Si–O bond cleavage in Si(OH)F2-OSiH3 (a cluster model of SiO2) by aqueous F⁻ in the presence of NH4⁺, 3 further explicit waters, etchant at 1 mol/L, its parts already together, associative path by ωB97M-V/SMD//B3LYP-D4 (remark: this method missed its lab check) => Gibbs energy of the third intermediate relative to the separated reactants (adduct, 25 °C) 27.3 kJ/mol, Gibbs energy of the product complex relative to the separated reactants (25 °C) -7.6 kJ/mol
perovskite SrTiO3 with 1 Sr replaced by Ba in a supercell of 4 formula units, (111) film at -2% biaxial strain, space group Pm, pseudocubic axes a ≤ b ≤ c by LDA (remark: not checked against measurements; for one orientation of the dopants) => lattice constant a 3.841 Å, lattice constant b 3.847 Å, lattice constant c 3.847 Å, volume per formula unit 56.81 Å³, mean bond angle at the anions that join octahedra 173.9 degrees, largest deviation of a cell angle from 90° 1.4 degrees
wurtzite AlN co-doped with Ga (8.33% of cation sites) and Lu (8.33% of cation sites), stress-free, one quasi-random Al40Ga4Lu4N48 cell by LDA => longitudinal sound speed along c at open circuit 9.01 km/s
Cu2O(100) with a bridging OH density of 5.6 nm⁻², as a model of the native oxide on Cu, reaction O-H* + MoOCl4 → O-MoOCl3* + HCl, 1.43 nm² cell by rev-vdW-DF2//r2SCAN+rVV10 (remark: not checked against measurements) => reaction energy (from the separated reactants to the adsorbed products) -1.50 eV, reaction energy (from the separated reactants to the separated products) -1.37 eV, desorption energy of the gaseous product 0.13 eV
Si,C-codoped wurtzite Al0.75Sc0.25N with 2.08% of the cation sites occupied by Si and 2.08% of the anion sites by C, stress-free, one quasi-random Al35Sc12SiCN47 cell by LDA => static permittivity perpendicular to c (at fixed strain) 9.51, static permittivity along c (at fixed strain) 12.88
a-InGaZnO4 (low density, 5.53 g/cc), Ga atom (bonded to 4 O at 1.78 to 1.90 Å), defect-free, quenched sample 7 by LAK on r2SCAN geometries (remark: such values missed their lab check; a learned potential made the glass) => quadrupole coupling C_Q of ⁷¹Ga -15.2 MHz
β-Si3N4(0001) surface with 6.0 NH2 and 6.0 NH groups per nm², etch step (*N)SiF3 + HCOOH(g) → *NH + SiF3(OCHO)(g) (HCOOH breaking the last Si-N back bond; once the site has reacted with 2 HF), 1.50 nm² cell by r2SCAN+rVV10 => zero-point correction to the activation barrier (from the adsorbed state) 0.01 eV, zero-point correction to the transition-state energy (relative to the separated reactants) 0.02 eV, zero-point correction to the adsorption energy before reaction 0.01 eV, zero-point correction to the reaction energy (from the separated reactants to the separated products) 0.01 eV
stack of two antiparallel ZrSe2 monolayers slipping from the AbC AcB to the AbC BaC stacking sequence, at +2% biaxial strain, sites lettered from the bottom, anions in capitals by optB86b-vdW (remark: not checked against measurements) => lattice constant (fixed at the lone layer's with this strain) 3.838 Å, change in the electrostatic potential step (vacuum above minus below) -139.4 mV, switchable 2D polarization (half the magnitude of the change in the vertical dipole per area) 0.617 pC/m, 2D elastic constant C11 of one layer 60.0 N/m, 2D elastic constant C12 of one layer 9.2 N/m
gaseous Ni(OMe)2, name: dimethoxonickel by CCSD(T)//ωB97X-D3(BJ) (remark: not checked against measurements) => vertical ionization energy 9.48 eV, vertical electron affinity 1.28 eV, adiabatic electron affinity 1.60 eV, anion vertical detachment energy 2.00 eV
amorphous HfO2 on amorphous InGa3Zn2O8, mean line of the regular Hf atoms inside the amorphous HfO2 in a stack by PBEsol on HSE06 geometries (remark: one small model of the interface; the frozen core made Hf's shifts 21% too large in test molecules) => standard deviation over atoms of the initial-state Hf 4f shift 0.17 eV
gaseous GeF4, name: germanium tetrafluoride by ωB97M-V//ωB97X-D3(BJ) (remark: not checked against measurements; unsure, as CCSD(T) disagrees) => adiabatic ionization energy 14.69 eV
amorphous sp²-BN, reaction B-N + HF → B-F + H-N of one molecule with one B-N bond, at one 1.46 Å bond picked for a low transition state, with the attacked B bonded to 3 N, and the leaving N to 3 B at angles of 95° and 139° to the bond, in the product by r2SCAN+rVV10 (remark: the glass is a bond-switching model; other bonds change too) => distance from the attacked B to the leaving N 2.55 Å, distance from the attacked B to the molecule's F 1.37 Å, distance from the molecule's F to the transferred H 2.47 Å, distance from the leaving N to the transferred H 1.02 Å
C4H3O4⁻ anion in water, singlet, protonated at carboxyl O; ligand, in any protonation state: maleate by B3LYP-D4/C-PCM with no outer waters => highest harmonic wavenumber 3705 cm-1
a-InGaZnO (In:Ga:Zn = 4:2:3), In atom (bonded to 5 O at 2.01 to 2.23 Å), defect-free, quenched sample 4 by r2SCAN (remark: such values missed their lab check, which had only other elements; a learned potential made the glass) => quadrupole coupling C_Q of ¹¹⁵In -229 MHz, field-gradient asymmetry η 0.56
ligand-exchange pathway from IrCl(CO)3 + Zn(C2H5)2 to Ir(C2H5)(CO)3 + Zn(C2H5)Cl in the gas phase by ωB97M-V//ωB97X-D3(BJ) => Eckart tunneling factor at the highest transition state (100 °C) 1, Eckart tunneling factor at the highest transition state (200 °C) 1, Eckart tunneling factor at the highest transition state (300 °C) 1, Eckart tunneling factor at the highest transition state (400 °C) 1
pristine wurtzite ZnO(10-10), reaction Zn* + 2 HCl(g) + TMEDA(g) → Zn vacancy holding 2 H + ZnCl2(TMEDA)(g) (TMEDA = tetramethylethylenediamine) at a top Zn atom (originally bonded to 3 O), 1.34 nm² cell by rev-vdW-DF2//r2SCAN+rVV10 (remark: not checked against measurements) => overall reaction energy per atom removed -2.91 eV